Simulation summary

The reaction SiMe(NMe2)3 → SiMe(NMe2)2* + NMe2* (SiMe(NMe2)3 = tris(dimethylamino)(methyl)silane) on bare TiN(100) (1.16 nm² cell, gas at 10 Pa) was studied in transition-state theory on rev-vdW-DF2//r2SCAN+rVV10 (remark: this method missed its lab check on sticking probabilities), where its Arrhenius activation energy of the surface reaction starting from the adsorbed state at 250 °C equals 0.56 eV, its log10 of the rate constant from the adsorbed state in s⁻¹ at 250 °C equals 6.5, its log10 of the back-reaction rate constant in s⁻¹ at 250 °C equals 8.4 and its log10 of the gross forward rate per site in s⁻¹ at 250 °C, not corrected for the reverse reaction equals -2.0. Within transition-state theory on r2SCAN+rVV10, the reaction O-H* + MoCl5 → O-MoCl4* + HCl at a full inhibitor layer of bis(dimethylamino)dimethylsilane (bound by SiMe2(NMe2)2 + H* → SiC4H12N* + C2H7N; 2.1 per nm²) on amorphous SiO2 with 4.1 OH/nm² (1.45 nm² cell, gas at 10 Pa) (remark: not checked against measurements; one patch of a glass that a learned potential made; the slab has a lower form; with estimated vibrations) is found to have an Arrhenius activation energy of the surface reaction starting from the adsorbed state at 400 °C of 1.15 eV, a log10(A / s⁻¹) for the reaction from the adsorbed state at 400 °C of 13.2, a log10 of the rate constant from the adsorbed state in s⁻¹ at 400 °C of 4.6, a log10 of the back-reaction rate constant in s⁻¹ at 400 °C of 10.5 and a log10 of the probability of reaction per gas-surface collision at 400 °C of -6.5.